Compound	Symmetry	Functional	Remark	Result
rhombohedral Ca$_{3}$Ni$_{8}$Pt	R$\bar{3}$m, no. 166	r²SCAN	the magnetic order is undecided	largest atomic moment 0.53 μB; magnetisation 0.21 T; size of the spin polarisation at Fermi level 52 %; lead of parallel spins over the best other order 1 meV per magnetic atom
BaSrZrSnO6	F-43m	r²SCAN	-	density 6.24 g/cm³; energy above competing phases 20 meV/atom; cohesive energy 6.02 eV/atom